Simulation summary

Formula; Symmetry; System; Theory; Remark; Result
Ba3CaTi2O8; P-3m1; electrons; r²SCAN + SOC; -; "Seebeck coefficient at 300 K (doping 1e+18 per cm³) -644 μV/K; Seebeck coefficient at 300 K (doping 1e+19 per cm³) -448 μV/K; Seebeck coefficient at 300 K (doping 1e+20 per cm³) -263 μV/K; Seebeck coefficient at 300 K (doping 1e+21 per cm³) -109 μV/K"
barium hexafluorohafnate; No. 67; -; r2SCAN; has imaginary modes; highest phonon frequency 568 cm-1
MgCu4In; No. 216; -; r2SCAN; -; "superconducting gap 0.020 meV; London penetration depth 34 nm; coherence length 5900 nm; Sommerfeld coefficient with phonon enhancement 8.5 mJ/(K² mol of formula units); states of both spins at Fermi level 0.44 per eV per atom; plasma energy 6.9 eV"
InV2O5; No. 63; -; r²SCAN+U; -; "nearest neighbours (V–O) 1.86 Å; nearest neighbours (In–O) 2.08 Å"
BaNbO2N; No. 99; CB electrons; HSE06 + SOC; -; "highest power factor over relaxation time (300 K) 8.5 ×10¹⁰ W/(m K² s); highest power factor over relaxation time (600 K) 22 ×10¹⁰ W/(m K² s); highest power factor over relaxation time (900 K) 35 ×10¹⁰ W/(m K² s)"
MgCdTe2; Cm; -; r²SCAN+rVV10; -; "nearest neighbours (Mg–Te) 2.78 Å; nearest neighbours (Cd–Te) 2.82 Å"
LaAuOS; No. 67; at 600 K; r2SCAN; -; "median speed (heat carriers along the worst direction) 1.7 km/s; median lifetime (heat carriers along the worst direction) 26 ps"
In2CrVO6; No. 146; -; r²SCAN+U and HSE06; -; static dielectric constant 14.4
Ca2AgScTe4; No. 10; hole transport; HSE06 + SOC; -; "highest power factor over relaxation time (300 K) 4.2 ×10¹⁰ W/(m K² s); highest power factor over relaxation time (600 K) 12 ×10¹⁰ W/(m K² s); highest power factor over relaxation time (900 K) 22 ×10¹⁰ W/(m K² s)"
Ag2CdGeS4; No. 31; hole transport; r²SCAN + SOC; The undoped crystal's own electrons and holes change the coefficient by 10 μV/K or more up to 10¹⁸ per cm³ at 900 K, and the second set's often at heavier doping and lower temperature too. Those values hang on the gap, and on giving electrons and holes the same relaxation time. r2SCAN usually makes a gap too narrow. HSE06 gives these bands a gap of 1.75 eV; "Seebeck coefficient at 300 K (doping 1e+18 per cm³) 536 μV/K; Seebeck coefficient at 300 K (doping 1e+19 per cm³) 342 μV/K; Seebeck coefficient at 300 K (doping 1e+20 per cm³) 174 μV/K; Seebeck coefficient at 300 K (doping 1e+21 per cm³) 65 μV/K"
MnZrTaO6; No. 102; -; HSE06; -; "electronic permittivity 4.83; refractive index 2.20; birefringence 0.238; reflectance below the gap 0.140; electronic polarisability 14.2 Å³ per formula unit"
sodium hydrogen difluoride; No. 58; -; r2SCAN; -; "vibrational free energy (50 K) 95 meV/atom; vibrational free energy (100 K) 93 meV/atom; vibrational free energy (200 K) 81 meV/atom; vibrational free energy (298 K) 63 meV/atom; vibrational free energy (600 K) -26 meV/atom; vibrational free energy (1000 K) -194 meV/atom"